r2SCAN gives tetragonal GdSiPN4 [I-4] an average volume per atom of 12 Å3/atom.
r2SCAN predicts that LiLu15Ti7WO40 [P1] has an average volume per atom of 14 Å3/atom.